PET-OMat-S (machine-learned potential) run on TiIrGa5 (P4/mmm) finished: heat of formation = -0.4 eV atom⁻¹